| Compound | Symmetry | Functional | Remark | Result |
|---|---|---|---|---|
| intermetallic VCu2 | Cmcm | DFT (PBEsol) | - | unit cell dimension a 7.573 angstrom; cell parameter along the b axis 4.522 angstrom; unit cell dimension c 4.177 angstrom; mass density 8.267 g/cm^3; avg. NN distance rNN 2.499 angstrom |
| SnCSi6 | Pmm2 | LDA+SOC | doubtful: it includes the strain energy of another functional's geometry | energy of mixing ΔE_mix (reference states: SnSi3 and CSi3, both in space group Pmmn) 123.4 meV per atom |